## calcium difluoride (space group Fm$\bar{3}$m, no. 225), Mn incorporated on the Ca sublattice, 1/8 substitution
r2SCAN meta-GGA results
lattice constant a: 5.404 Å
mean distance from the doped site to its 8 nearest neighbours: 2.285 Å
change in volume per atom: -1.910 %

## Pd$_{13}$W$_3$ (space group Amm2, no. 38), Hf incorporated on the W sublattice (next to 11 Pd and 1 W), 1/6 substitution
r2SCAN meta-GGA results
lattice constant a: 7.667 Å
lattice constant b: 7.922 Å
lattice constant c: 7.942 Å
mean distance from the doped site to its 12 nearest neighbours: 2.792 Å
change in volume per atom: 0.988 %

## Ga$_4$RhRu$_2$Sc (space group R$\bar{3}$m, no. 166), Si incorporated on the Ga sublattice (next to 6 Ga, 3 Rh, 4 Ru and 1 Sc), 1/16 substitution
r2SCAN meta-GGA results
lattice constant a: 4.251 Å
lattice constant c: 22.34 Å
mean distance from the doped site to its 14 nearest neighbours: 2.778 Å
change in volume per atom: 0.640 %

## Ag$_4$YMg$_6$ (space group P$\bar{6}$m2, no. 187), Li incorporated on the Mg sublattice (4-fold site), 1/18 substitution
r2SCAN meta-GGA results
lattice constant a: 8.494 Å
lattice constant c: 3.704 Å
mean distance from the doped site to its 4 nearest neighbours: 2.687 Å
change in volume per atom: -0.728 %

## A15 triniobium germanide (space group Pm$\bar{3}$n, no. 223), Sc incorporated on the Ge sublattice, Sc doping level: 6.25%
r2SCAN meta-GGA results
lattice constant a: 5.156 Å
mean distance from the doped site to its 12 nearest neighbours: 2.946 Å
change in volume per atom: 0.480 %

## Ga$_5$InSb$_6$ (space group P2, no. 3), Sn incorporated on the Sb sublattice (next to 3 Ga and 1 In), 1/12 substitution
r2SCAN meta-GGA results
lattice constant a: 6.175 Å
lattice constant b: 6.184 Å
lattice constant c: 9.857 Å
mean distance from the doped site to its 4 nearest neighbours: 2.668 Å
change in volume per atom: -0.088 %

## AlGa$_5$P$_5$As (space group P1, no. 1), Te incorporated on the P sublattice (site 5 of 5), 1/10 substitution
r2SCAN meta-GGA results
lattice constant a: 3.901 Å
lattice constant b: 6.924 Å
lattice constant c: 10.33 Å
mean distance from the doped site to its 4 nearest neighbours: 2.645 Å
change in volume per atom: 3.259 %

## SnCdNa$_2$Te$_4$ (space group I$\bar{4}$, no. 82), Ge incorporated on the Sn sublattice, 1/4 substitution
r2SCAN meta-GGA results
lattice constant a: 7.240 Å
lattice constant c: 11.52 Å
mean distance from the doped site to its 4 nearest neighbours: 2.596 Å
change in volume per atom: -1.530 %

## Nb$_2$TiZrN$_4$ (space group P3m1, no. 156), P incorporated on the N sublattice (next to 3 Nb and 3 Ti), 1/16 substitution
r2SCAN meta-GGA results
lattice constant a: 3.050 Å
lattice constant c: 10.98 Å
mean distance from the doped site to its 6 nearest neighbours: 2.346 Å
change in volume per atom: 3.342 %

## MgCd2SeTe2 (space group C2)
GGA-PBEsol results
lattice constant a: 7.511 Å
lattice constant b: 4.453 Å
lattice constant c: 10.12 Å

## rocksalt lead(II) selenide, Ca incorporated on the Pb sublattice, 1/16 substitution
r2SCAN meta-GGA results
lattice constant a: 6.168 Å
mean distance from the doped site to its 6 nearest neighbours: 3.021 Å
change in volume per atom: -0.540 %

## Sr3SbO6 (space group R-3), Ba substituting for Sr (site 1 of 2), 1 in 12
r2SCAN meta-GGA results
lattice constant a: 6.136 Å
lattice constant c: 14.41 Å
mean distance from the doped site to its 6 nearest neighbours: 2.565 Å
change in volume per atom: 1.389 %